Computed values

crystal & space group & method & result \\
\hline
Bi2Te2S & #11 & r²SCAN+rVV10 shifted to the HSE06 gap & computed energy difference ΔE (absorption onset minus band gap) 0.36 eV; direct absorption onset at α = 10 μm⁻¹ 1.12 eV; 589 nm absorption coefficient due to k-conserving transitions 51 per μm; η_max of an ideal 0.5 μm thick solar cell (direct transitions only) 15.3 % \\
Ca2Rh5ZnSi2 & #127 & DFT (r2SCAN) & ratio of absorption cross-section to particle volume for a small sphere suspended in water at wavelengths of 400 to 700 nm 20 μm²/μm³; ratio of absorption cross-section to particle volume for a small sphere suspended in water at wavelengths of 700 to 1350 nm 6.2 μm²/μm³ \\
SrCaGa2Si2 & P63/mmc & DFT (r2SCAN) & D(E_F) 0.41 per eV per atom \\
CuAgAuZn2 & #63 & DFT (r2SCAN) & formation energy -0.1 eV/atom \\
barium hexatitanate & #2 & r²SCAN with spin–orbit coupling & valence-band spin-splitting energy 0.00 meV; spin-splitting coefficient α_VB 0.00 eV Å; conduction-electron spin splitting 0.00 meV; spin-splitting strength α in the conduction band 0.00 eV Å \\
Ba3CeFe2O8 & #164 & r²SCAN+U & energy separation to the next valence band of the same spin 0.00 eV \\
CaMo13P9 & #187 & DFT (r2SCAN) & Bader partial charge averaged over Ca sites 1.31 e; Bader partial charge averaged over Mo sites 0.63 e; Bader partial charge averaged over P sites -1.05 e \\
MnNiRhIn & #216 & DFT (r2SCAN) & first-neighbor distance r(Mn–Ni) 2.67 Å; first-neighbor distance r(Mn–Rh) 2.67 Å; first-neighbor distance r(Ni–In) 2.67 Å \\
C2H16N4O18P2U2 & #2 & r²SCAN+rVV10 & elastic constant C45 -1.5 GPa; elastic constant C46 1.1 GPa; elastic constant C56 1.9 GPa \\
Pd2InSe3 & #164 & DFT (r2SCAN) & cell volume per atom 21 Å³/atom \\
Ce4Mn4O11 & #6 & r²SCAN+U & DOS effective mass m_d* of the conduction band 1.3 mₑ; electron effective density of states (Nc) at 300 K 3.9e+19 cm^-3; spacing of the two lowest conduction bands in the spin channel of the CBM 0.34 eV; separation between the spin-up and spin-down conduction band minima 0.05 eV; hole density-of-states effective mass 22 mₑ; valence band effective density of states N_v at 300 K 2.5e+21 cm^-3 \\
Sr3Fe2Ge3O12 & #230 & r²SCAN+U & DOS effective mass m_d* of the conduction band 3.8 mₑ; electron effective density of states (Nc) at 300 K 1.9e+20 cm^-3; spacing of the two lowest conduction bands in the spin channel of the CBM 0.00 eV; m_h 23 mₑ; hole density-of-states effective mass 16 mₑ; valence band effective density of states N_v at 300 K 1.6e+21 cm^-3 \\
MnRhPdZn & #216 & DFT (r2SCAN) & imaginary dielectric function ε_2 (interband only) at 0.5 eV 51; imaginary dielectric function ε_2 (interband only) at 0.75 eV 42; imaginary dielectric function ε_2 (interband only) at 1 eV 35; imaginary dielectric function ε_2 (interband only) at 1.25 eV 33; imaginary dielectric function ε_2 (interband only) at 1.5 eV 24; imaginary dielectric function ε_2 (interband only) at 2 eV 22 \\
YPdPt2Ga2 & P-3m1 & DFT (r2SCAN) & hyperbolic bandwidth 0.00 eV; ⟨ε_2^inter⟩ (800–2500 nm) 38 \\
KSr2InBr6 & #146 & r²SCAN+rVV10 & first-neighbor distance r(Sr–Br) 3.00 Å; first-neighbor distance r(K–Br) 3.25 Å; first-neighbor distance r(In–Br) 3.29 Å \\
MnSn4 & I4/mmm & DFT (r2SCAN) & formation energy 0.0 eV/atom \\